Simulation summary

crystal  case  theory  remark  result
amorphous Al2O3 with 7.2 OH per nm²  reaction Mo(CO)6 → Mo(CO)5* + CO at a full inhibitor layer of trimethoxy(phenyl)silane (bound by SiPh(OMe)3 + H* → SiC8H11O2* + CH4O; 1.8 per nm²), 1.11 nm² cell, gas at 10 Pa  transition-state theory on r2SCAN+rVV10  not checked against measurements; one patch of a glass that a learned potential made; the slab has a lower form; with estimated vibrations  log10 of the net turnover frequency in s⁻¹ at 150 °C, neglecting competing reactions -14.8; log10 of the net turnover frequency in s⁻¹ at 250 °C, neglecting competing reactions -11.9; log10 of the net turnover frequency in s⁻¹ at 350 °C, neglecting competing reactions -10.0
bare Ru(0001) slab  reaction [C5H14NSi]* + RuCpEt(CO)2 → Et* + [C5H14NSi]Ru(C5H5)(CO)2* (RuCpEt(CO)2 = dicarbonyl(cyclopentadienyl)(ethyl)ruthenium) at a full inhibitor layer of (dimethylamino)trimethylsilane (bound by SiMe3(NMe2) → SiC5H14N* + ½ H2; 1.9 per nm²), 1.57 nm² supercell, gas pressure 10 Pa  transition-state theory on r2SCAN+rVV10  not checked against measurements; from a constrained structure, not a true saddle; the final products' energy is unknown; with estimated vibrations  log10 of the net turnover frequency in s⁻¹ at 150 °C, neglecting competing reactions -36.5; log10 of the net turnover frequency in s⁻¹ at 250 °C, neglecting competing reactions -30.1; log10 of the net turnover frequency in s⁻¹ at 350 °C, neglecting competing reactions -25.7
clean TiN(100)  reaction [C4H9S]* + WOCl4 → Cl* + [C4H9S]WOCl3* at a full inhibitor layer of butanethiol (bound by BuSH → C4H9S* + ½ H2; 5.6 per nm²), less one molecule per cell,, 1.78 nm² supercell, gas pressure 10 Pa  transition-state theory on optB88-vdW//r2SCAN+rVV10  not checked against measurements; from a constrained structure, not a true saddle; other bonds change too; the adsorbed precursor is ionized, so this holds only at about one per cell; the product can fall back, so it assumes a further step that takes 1 s; the reference layer relaxed to a lower form; the top may be a constrained point on the way into the layer; with estimated vibrations  log10 of the net turnover frequency in s⁻¹ at 250 °C, neglecting competing reactions -0.6; log10 of the net turnover frequency in s⁻¹ at 400 °C, neglecting competing reactions -3.6; log10 of the net turnover frequency in s⁻¹ at 550 °C, neglecting competing reactions -5.5
bare W(110) slab  reaction [C6H6N]* + HfCl4 → Cl* + [C6H6N]HfCl3* at a full inhibitor layer of aniline (bound by aniline → C6H6N* + ½ H2; 2.7 per nm²), 1.48 nm² supercell, gas pressure 10 Pa  transition-state theory on rev-vdW-DF2//r2SCAN+rVV10  not checked against measurements; from a constrained structure, not a true saddle; the product can fall back, so it assumes a further step that takes 1 s; with estimated vibrations  log10 of the net turnover frequency in s⁻¹ at 150 °C, neglecting competing reactions -3.3; log10 of the net turnover frequency in s⁻¹ at 250 °C, neglecting competing reactions -5.4; log10 of the net turnover frequency in s⁻¹ at 350 °C, neglecting competing reactions -6.7